Computed values

ZnBeSe2 (R3m); r2SCAN; m_h (∥ ab): 0.42 m₀; effective hole mass along the crystallographic c axis: 1.7 m₀
RbCuZrSe₂S (Cmcm); r2SCAN; a-axis hole effective mass: 0.25 m₀; effective hole mass along the crystallographic c axis: 0.85 m₀; hole effective mass along b: 8.9 m₀
MnF₃·3H₂O (P2₁/c); r2SCAN+U+rVV10; hole effective mass along b: 23 m₀; effective hole mass along the crystallographic c axis: 30 m₀
tetragonal yttrium oxide fluoride; r2SCAN; m_h (∥ ab): 1.3 m₀; effective hole mass along the crystallographic c axis: 29 m₀
freieslebenite (AgPbSbS₃); r2SCAN; effective mass of holes at 19° to the bc-plane normal: 0.53 m₀; hole effective mass along b: 1.7 m₀; effective hole mass along a direction tilted 19° from the c axis: 3.5 m₀
Ag3SbF12 (P-1); r2SCAN; hole mass 10° off the a-axis: 1.9 m₀; hole effective mass m_h* at 20° from [010]: 6.2 m₀; hole effective mass m_h* at 15° from the (001) normal: 7.7 m₀
Gd₄O₄Se₃ (Amm2); r2SCAN; hole effective mass along b: 0.41 m₀; a-axis hole effective mass: 0.62 m₀; effective hole mass along the crystallographic c axis: 3.6 m₀
LiSrP3O9 (P-1); r2SCAN; m*_h (21° off [110]): 6.8 m₀; m*_h (27° off [11̄0]): 13 m₀; hole effective mass m_h* at 14° from the (001) normal: 48 m₀
(H3O)Na3(UO2)2(SeO3)4·H2O (P-1); r2SCAN+rVV10; hole mass 18° off the a-axis: 5.2 m₀; hole effective mass at 25° from the normal to the ac plane: 12 m₀; m*_h (22° off [101̄]): 14 m₀
Na₂V₃SeS₆ (Amm2); r2SCAN; effective hole mass along the crystallographic c axis: 2.4 m₀; a-axis hole effective mass: 3.5 m₀; hole effective mass along b: 5.8 m₀
Cr2Si2O7 (C2/m); r2SCAN+U; hole effective mass along b: 4.0 m₀; m*_h (12° off [101̄]): 5.1 m₀; m*_h (5° off [101]): 10 m₀
Ba₂MnO₄ (I4/mmm); r2SCAN+U; m_h (∥ ab): 2.4 m₀; effective hole mass along the crystallographic c axis: 1.1 m₀
RbAlThS4 (P21/m); r2SCAN+rVV10; hole effective mass along b: 0.27 m₀; a-axis hole effective mass: 2.6 m₀; hole effective mass m_h* normal to the (001) plane: 20 m₀
NiNb2O6 (P42/mnm); r2SCAN+U; m_h (∥ ab): 2.0 m₀; effective hole mass along the crystallographic c axis: 2.6 m₀
TlSrHoCl6 (P-31c); r2SCAN+rVV10; m_h (∥ ab): 0.94 m₀; effective hole mass along the crystallographic c axis: 0.98 m₀
Na₂LiSnBr₆ (R3); r2SCAN+rVV10; m_h (∥ ab): 6.0 m₀
CdCrF₅ (C2/c); r2SCAN+U; a-axis hole effective mass: 32 m₀; hole effective mass along b: 43 m₀
K₂TlAl₃F₁₂ (R3̄m); r2SCAN; m_h (∥ ab): 6.0 m₀; effective hole mass along the crystallographic c axis: 12 m₀
Cs₃PbHg₂F₉ (P3̄m1); r2SCAN; m_h (∥ ab): 0.80 m₀; effective hole mass along the crystallographic c axis: 0.84 m₀
Mg3SeO6 (R-3); r2SCAN; m_h (∥ ab): 6.1 m₀; effective hole mass along the crystallographic c axis: 6.9 m₀
RaSr(O₂)₂ (C2/m); r2SCAN; a-axis hole effective mass: 1.1 m₀; hole effective mass along b: 2.7 m₀
MgTaF6 (P-1); r2SCAN; m*_h (15° off [101̄]): 9.4 m₀; m*_h (18° off [11̄0]): 27 m₀
Ba₃InBi₃ (P6₃/m); r2SCAN+rVV10; m_h (∥ ab): 1.2 m₀; effective hole mass along the crystallographic c axis: 0.24 m₀
C₈H₆ClN₃O₂S₄ (P1̄); r2SCAN+rVV10; hole mass 2° off the a-axis: 8.3 m₀
C₉H₆N₂O₅ (P1̄); r2SCAN+rVV10; effective hole mass along a direction tilted 10° from the c axis: 5.8 m₀; m*_h (15° off [110]): 9.2 m₀; hole mass 21° off the a-axis: 13 m₀
Ge7Si9 (Pm); r2SCAN; hole effective mass along b: 0.16 m₀; a-axis hole effective mass: 0.29 m₀; effective hole mass along the crystallographic c axis: 0.68 m₀
CaCrO₃ (P1̄); r2SCAN+U; hole effective mass m_h* at 18° from [010]: 2.1 m₀; effective hole mass along a direction tilted 18° from the c axis: 5.5 m₀; effective mass of holes at 10° to the bc-plane normal: 12 m₀
Ca₂BeSi₂O₇ (P4̄2₁m); r2SCAN; m_h (∥ ab): 3.0 m₀; effective hole mass along the crystallographic c axis: 15 m₀
Cd₄SeS₃ (R3m); r2SCAN+rVV10; m_h (∥ ab): 0.69 m₀; effective hole mass along the crystallographic c axis: 29 m₀
TlYSe₂ (P6₃/mmc); r2SCAN+rVV10; m_h (∥ ab): 0.46 m₀; effective hole mass along the crystallographic c axis: 0.18 m₀
BaAgBSe₃ (C2/m); r2SCAN+rVV10; hole effective mass along b: 0.30 m₀; m*_h (5° off [101]): 0.90 m₀; m*_h (17° off [101̄]): 4.7 m₀
CsClO4 (Pnma); r2SCAN; hole effective mass along b: 32 m₀